First-principles data

the tetragonal Nb5Mo4Co(110) surface [P4/mmm] (slab thickness = 6.8 Å) was studied in HSE06 hybrid DFT (remark: doubtful: it includes the strain energy of another functional's geometry), where its surface energy γ equals 2.48 J/m².
Within DFT (PBEsol), rhombohedral Pd3Pt3Pb14 [R3m] is found to have a volume per atom of 24.6 Å³ per atom.